zincite (ZnO), Ag_Zn-Na_Zn, charge -1, spin 1/2, about Cs symmetry, nucleus: Na with 4 O at 2.17 to 2.25 Å, part of the defect, 2.96 Å from the atom with the most spin by r2SCAN on HSE06 geometries (remark: sensitive to the k-mesh; the isotropic part lacks core polarization) → isotropic ²³Na hyperfine coupling a -3.24 MHz, axial ²³Na hyperfine coupling b (A∥ = a + 2b) -0.54 MHz
W substituting for Al at the Al3Sc(111)/N-terminated WC-type TaN(0001) coincidence interface, one solute atom per 0.87 nm², matched at 1:4 surface cells, rotated by 0°, TaN strained by -1.6% and -1.6% by DFT-PBEsol (remark: the same calculation in r2SCAN missed its lab check; an idealized interface, with no sites tried inside the TaN; a lower, rearranged form isn't counted; the conductor would break within itself first; the fracture surfaces are metastable) → Rice-Wang change in the work of separation per solute atom (negative if embrittling) (solute on the Al3Sc fracture surface) 0.35 eV
pristine TiN(100) surface, reaction AlMe2* → AlMe* + Me* (further dissociation; following AlMe3 → AlMe2* + Me*; the grafted Al is bonded to one N of the surface), 1.16 nm² cell by transition-state theory on rev-vdW-DF2//r2SCAN+rVV10 (remark: not checked against measurements; its electronic state is in doubt; the saddle may be that of another motion) → log10 of the rate constant of crossing the barrier in s⁻¹ (100 °C) -3.9, log10 of the rate constant of crossing the barrier in s⁻¹ (200 °C) -0.4, log10 of the rate constant of crossing the barrier in s⁻¹ (300 °C) 1.9, log10 of the rate constant of crossing the barrier in s⁻¹ (400 °C) 3.5
a-In–Ga–Zn–O with cation ratio In:Ga:Zn = 1:3:6, O atom (bonded to 1 Ga and 2 Zn; 3.69 Å from the defect) at interstitial H (charge +1; as a hydroxyl; nearest metals Ga at 2.5 Å, Zn at 2.6 Å, In at 3.0 Å, Zn at 3.0 Å and Zn at 3.1 Å) by DFT-r2SCAN (remark: not checked against measurements; a learned potential made the glass; without the cell's charged background, about 0.2 eV higher per unit of positive charge; with the core hole its sign may differ) → initial-state O 1s binding-energy shift (relative to its element's mean in the defect-free film) -0.17 eV, initial-state O 1s binding-energy shift (relative to the same atom without the defect) 0.27 eV
gaseous IrCl3(OH), name: trichloro(hydroxo)iridium by G0W0@ωB97X-D3(BJ)//ωB97X-D3(BJ) (remark: not checked against measurements) → binding energy of occupied level 19 (counted from the highest, with levels of like energy grouped) 14.6 eV, binding energy of occupied level 20 (counted from the highest, with levels of like energy grouped) 15.0 eV, binding energy of occupied level 21 (counted from the highest, with levels of like energy grouped) 15.1 eV, binding energy of occupied level 22 (counted from the highest, with levels of like energy grouped) 15.5 eV, binding energy of occupied level 23 (counted from the highest, with levels of like energy grouped) 16.0 eV, binding energy of occupied level 24 (counted from the highest, with levels of like energy grouped) 16.2 eV
cubic BAs, Cr_B, in its lowest form at each charge by DFT-HSE06 (remark: not checked against measurements) → change in formation energy at a hydrostatic volume change of -1.5% (charge 0) 220 meV, change in formation energy at a hydrostatic volume change of +1.5% (charge 0) -216 meV, change in formation energy at -2% biaxial strain in the (001) plane in the most favourable orientation (charge 0) 312 meV, change in formation energy at +2% biaxial strain in the (001) plane in the most favourable orientation (charge 0) -561 meV, change in formation energy at -1% strain under uniaxial stress along [110] in the most favourable orientation (charge 0) 62 meV, change in formation energy at +1% strain under uniaxial stress along [110] in the most favourable orientation (charge 0) -206 meV
reaction Ru(chd)(CO)3* → Ru(cyclo[CH2CHCHCHCHCH])(CO)3* + H* on Ru/Si-terminated CsCl-type RuSi(110), chd: 1,3-cyclohexadiene by harmonic transition-state theory on optB88-vdW//rev-vdW-DF2 (remark: the same calculation in rev-vdW-DF2 missed its lab check on barriers; the barrier may be too low, as DFT didn't follow the whole path; the barrier may be far too high, as the path may not begin at the reactant's lowest pose) → log10 of the forward rate constant in s⁻¹ (200 °C) -5.5, log10 of the forward rate constant in s⁻¹ (300 °C) -1.9, log10 of the forward rate constant in s⁻¹ (400 °C) 0.6, log10 of the reaction probability per collision from the gas (300 °C) -5.3
amorphous In-Zn-O with In:Zn = 2:1, O atom (neighbours In at 2.01 Å (which has 4 O), In at 2.07 Å (6 O), In at 2.14 Å (5 O)), defect-free, quenched sample 2, 1 eV broadening, energy scale calibrated to ZnO's measured peak by LAK with a full core hole on r2SCAN geometries (remark: not checked against measurements; a learned potential made the glass) → peak cross-section of the O K-edge absorption (1st of 4 peaks) 0.82 Mb, peak cross-section of the O K-edge absorption (2nd of 4 peaks) 0.71 Mb, peak cross-section of the O K-edge absorption (3rd of 4 peaks) 0.61 Mb, peak cross-section of the O K-edge absorption (4th of 4 peaks) 0.59 Mb
LiF(100), ligand transfer F* + SiBr(CH3)3 → Br* + SiF(CH3)3, which hands Br to a top Li atom (originally bonded to 5 F), 1.18 nm² cell by transition-state theory on ωB97M-V//r2SCAN+rVV10 (remark: r2SCAN+rVV10 missed its lab check on barriers; the products lie above the transition state) → log10 of the rate constant of crossing the barrier in s⁻¹ (from the adsorbed state, 150 °C) -3.0, log10 of the rate constant of crossing the barrier in s⁻¹ (from the adsorbed state, 250 °C) 0.0, log10 of the rate constant of crossing the barrier in s⁻¹ (from the adsorbed state, 350 °C) 2.0
(CH3)2NNH2 adsorbed on the Ir(111) surface precovered with 2.9 × 10^14 CH2CHCH2/cm², 1.03 nm² cell by rev-vdW-DF2 → shortest bond from adsorbate N to surface Ir 2.12 Å, C-N bond length within the adsorbate 1.47 Å, N-N bond length within the adsorbate 1.48 Å
monoclinic HfO2, La_Hf-Cu_i, net spin 1 μB at charge -1 and 0 μB at charge -2 by DD-r2SCAN (remark: one charge is never the lowest (negative U); the host also self-traps holes; such values missed their lab check) → vertical emission energy if radiative (hole capture at charge -2) 4.31 eV, vertical photoionization energy (hole release from charge -1) 6.35 eV
(110) face of germanium capped with chlorine atoms, reaction AsH3(g) + Cl* → AsH2* + HCl(g) (exchange with a surface group; the two bonds swap partners) at a surface Ge atom, 1.36 nm² cell by r2SCAN+rVV10 (remark: not checked against measurements; includes the strain of a crowded layer) → adsorption energy before reaction (negative if bound) -0.21 eV, reaction energy (from the separated reactants to the separated products) -0.16 eV, reaction energy (from the separated reactants to the adsorbed products, before desorption) -0.37 eV, desorption energy of the gaseous product 0.21 eV